First-principles data

r²SCAN run on BaGe2Mn2 in I4/mmm finished: bulk modulus = 57 GPa
r²SCAN run on FeNi2 in Immm finished: bulk modulus = 203 GPa
r2SCAN+rVV10 run on In2S3SeZn in P2/m finished: bulk modulus = 45 GPa
r2SCAN+rVV10 run on Ag2BeSiTe4 in I-4 finished: bulk modulus = 53 GPa
r²SCAN run on Mg3S4V in Pm-3m finished: bulk modulus = 82 GPa
r²SCAN run on N2W in P-6m2 finished: bulk modulus = 376 GPa
r2SCAN+U+rVV10 run on CuTiF6 in P2/c finished: bulk modulus = 35 GPa
r2SCAN+rVV10 run on Bi4PbSb4Se in I4 finished: bulk modulus = 41 GPa
r2SCAN+D4 run on 1T-GeTe2 in P-3m1 finished: bulk modulus = 26 GPa
r²SCAN run on Ca2S5Sc4Si in P2/m finished: bulk modulus = 83 GPa
r2SCAN+U run on HfMo2O5 in Cmcm finished: bulk modulus = 162 GPa
r²SCAN run on Hf2CTe in P63/mmc finished: bulk modulus = 150 GPa
r²SCAN run on 4H hexagonal Ag finished: bulk modulus = 103 GPa; vs experiment: Ag (fcc, Fm-3m): bulk modulus 101 GPa (298 K)
r²SCAN run on rock-salt AgCl in Fm-3m finished: bulk modulus = 51 GPa; vs experiment: bulk modulus 44.5 GPa (single crystal, 260 K, from single-crystal elastic constants)
r2SCAN+rVV10 run on Ba3Bi4KO12 in P-42m finished: bulk modulus = 122 GPa
r²SCAN run on Ga2O5Si in P-1 finished: bulk modulus = 171 GPa
r²SCAN run on Ba3Ni2 in P-6m2 finished: bulk modulus = 16 GPa
r²SCAN run on CaMnNCl in Pmmn finished: bulk modulus = 41 GPa
r²SCAN run on rock-salt CdS in Fm-3m finished: bulk modulus = 82 GPa; vs experiment: CdS (P63mc): bulk modulus 59 GPa
r2SCAN+rVV10 run on AgBi5Te2 in R3m finished: bulk modulus = 36 GPa
r²SCAN run on Sn2Se3 in R-3 finished: bulk modulus = 31 GPa
r2SCAN+rVV10 run on PtTe5 in P-3m1 finished: bulk modulus = 40 GPa
r²SCAN run on Li4Pd3Pt in P-6m2 finished: bulk modulus = 97 GPa
r²SCAN run on In4S3 in C2/m finished: bulk modulus = 10 GPa